Computed values

Formula, Space group, Functional, Result
InGeTe, No. 166, HSE06, computed band gap 0.00 eV
elpasolite Cs2KCoF6, -, r2SCAN, ρ_calc 4.54 g/cm^3; formation energy with respect to competing phases -46 meV per atom; cohesive energy E_c 4.01 eV/atom